Calculated properties

## non-crystalline HfO2 with 6.7 surface OH groups per square nanometer, reaction [C2H5O]* + Hf(MeCp)2Me(OMe) → Me* + [C2H5O]Hf(MeCp)2(OMe) (Hf(MeCp)2Me(OMe) = methoxo(methyl)bis(methylcyclopentadienyl)hafnium) at a full inhibitor layer of ethanol (bound by EtOH + OH* → C2H5O* + H2O; 5.9 per nm²), 1.19 nm² cell
r2SCAN+rVV10 results
remark: one patch of a glass that a learned potential made
Bader charge of the reacting O atom at the transition state: -1.24 e
Bader charge of the reacting C atom at the transition state: -0.47 e